α-Al2O3 (R-3c), interstitial Ru, in its lowest form at each charge by r2SCAN (remark: the supercell may bias an open shell's anisotropy; not checked against measurements) => strain derivative of the defect formation energy, dE_f/dε, for biaxial tension in the (001) plane, q = +3, EF at the VBM -32 meV/%, linear coefficient of E_f(ε) for uniaxial stress in the [100] direction, ε > 0 in tension, charge state +3, εF at the VBM -11 meV/%
bond scission of adsorbed OBO that gives BO* and O* on ruthenium (0001) by optB88-vdW//rev-vdW-DF2 (remark: the same calculation in rev-vdW-DF2 missed its lab check) => activation energy from the adsorbed reactant 1.11 eV
amorphous InGaZnO4 of low density (5.24 g/cm³), Zn atom (neighbours O at 1.83, 1.91 and 2.08 Å; nearest metal Ga at 2.68 Å; 2.15 Å from the defect) at an O vacancy (charge +1; the missing O was bonded to 2 Ga and 2 Zn; nearest metals Ga at 1.7 Å, Zn at 2.1 Å, Zn at 2.3 Å, Ga at 2.6 Å and Zn at 3.5 Å) by LAK on r2SCAN geometries (remark: not checked against measurements; a learned potential made the glass; the structure isn't a minimum in HSE06; the isotropic part lacks core polarization; this form is never the stable one in HSE06) => Fermi contact term a_iso for ⁶⁷Zn 24.5 MHz, smallest-magnitude principal component of the zinc-67 hyperfine interaction 17.4 MHz, ⁶⁷Zn hyperfine principal value (intermediate in magnitude) 21.9 MHz, largest-magnitude principal value of the ⁶⁷Zn hyperfine tensor 34.3 MHz
amorphous In-Ga-Zn oxide (In:Ga:Zn = 1:1:2), O atom (neighbours Ga at 1.81 Å (which has 3 O), Zn at 1.99 Å (4 O), Zn at 2.11 Å (4 O), In at 2.30 Å (6 O); 3.06 Å from the defect) at an O vacancy (charge +1; the missing O was bonded to 1 In and 2 Ga; nearest metals Ga at 1.8 Å, Ga at 1.8 Å, In at 2.3 Å, Zn at 3.1 Å and Ga at 3.4 Å) by LAK on r2SCAN geometries (remark: a learned potential made the glass; this form is never the stable one in HSE06) => site-projected s spin magnetisation (PAW sphere) 0.003 electrons, p-electron spin moment of the atom within its PAW sphere 0.048 electrons